First-principles data

[SevenNet-0 (machine-learned potential)] rhombohedral Sn2NaAgBr6 (R3, No. 146): polycrystalline shear modulus in the Voigt-Reuss-Hill approximation = 2.35 GPa, polycrystalline Young's modulus (Hill) = 6.27 GPa, second-order elastic constant C11 = 9.58 GPa, second-order elastic constant C12 = 5.22 GPa, second-order elastic constant C13 = 3.77 GPa, second-order elastic constant C33 = 11.23 GPa
[HSE06] orthorhombic Ir2VTaO8 (Immm, No. 71), (001) plane strained biaxially by -0.5%: cell volume per atom = 10.6 Å3/atom
[PBEsol] triclinic AlInCu2TeSe3 (P1, No. 1): cell volume per atom = 23.9 Å3/atom
[HSE06] Ag2GaAlSe4 (I-42m): cell volume per atom = 24.9 Å3/atom
[PBEsol] trigonal SnCo3Fe2 (P-3m1, No. 164): density of states within about 0.2 eV of the Fermi energy = 1.147 states/eV per atom, spin polarisation near the Fermi level = -68.33 %, polycrystalline shear modulus in the Voigt-Reuss-Hill approximation = 69.47 GPa, polycrystalline Young's modulus (Hill) = 184.9 GPa, second-order elastic constant C11 = 310.7 GPa, second-order elastic constant C12 = 135.4 GPa
[GW (G₀W₀@HSE06)] NBrCl (P-1), +1.6% biaxial strain in the (100) plane: calculated VBM–CBM gap = 5.04 eV
[PBEsol] rhombohedral CaHOF (R3m, No. 160), (0001) plane strained biaxially by +1.6%: calculated VBM–CBM gap = 4.85 eV
[HISS] hexagonal Nb5Ti (P-6m2, No. 187) (remark: doubtful: the cell and its end members may not have kept one structure): ΔE_mix vs. P6/mmm Ti and P6/mmm Nb = 16.94 meV/atom
[PET-OMAD-S (machine-learned potential)] orthorhombic Bi3Mg4Sr2Sb (Amm2, No. 38): polycrystalline shear modulus in the Voigt-Reuss-Hill approximation = 8.84 GPa, polycrystalline Young's modulus (Hill) = 24.41 GPa, highest phonon frequency at q = 0 for the cell used in the calculation = 281.7 1/cm, formation energy referenced to the I4/mmm phases of SrMg2Bi2 and SrMg2Sb2 = 1.601 meV/atom, Poisson's ratio from the Hill-averaged bulk and shear moduli = 0.381, longitudinal sound speed in the polycrystalline material = 2.840 km/s
[LDA] L12 Mn3Ge (Pm-3m, No. 221), (001) plane strained biaxially by +2%: cell volume per atom = 11.3 Å3/atom
[r2SCAN] L12 Pt3Ti (Pm-3m, No. 221), under 12 GPa (remark: without LO-TO splitting): maximum zone-center phonon frequency (no LO-TO splitting) = 197 1/cm
[r2SCAN] AlBN2 (Pmn21): cell volume per atom = 8.0 Å3/atom
[HSE06] ZnRh2NiC (P4/mmm): B0 = 235 GPa
[GAM] Al5As2Sb3 (Imm2): calculated VBM–CBM gap = 0.81 eV
[r²SCAN+D3(BJ)] orthorhombic Zn2GeO4 (Imma, No. 74): average ε∞ = 4.082, mean long-wavelength refractive index = 2.021; vs lab value: Zn2GeO4 (hexagonal, R-3): refractive index 1.769 (at 589 nm, in the basal plane)
[PBEsol] orthorhombic AlGa3N2P2 (Cmm2, No. 35) (remark: without LO-TO splitting): maximum zone-center phonon frequency (no LO-TO splitting) = 548 1/cm